First-principles data

Crystal & Symmetry & Case & Method & Result \\
\hline
Y2TiPd9 & P4/mmm & neutral Pd vacancy (site 4 of 4), 24-atom cell & DFT-r2SCAN & DOS near EF (about ±0.4 eV) 0.339 states/eV per atom \\
RhIr3 intermetallic & Fmmm & - & DFT-r2SCAN & DOS near EF (about ±0.4 eV) 0.993 states/eV per atom; VRH shear modulus G 225.4 GPa; E_VRH 558.4 GPa; ν_VRH 0.239; polycrystalline longitudinal sound velocity 5.722 km/s; transverse elastic wave velocity in the polycrystal 3.352 km/s \\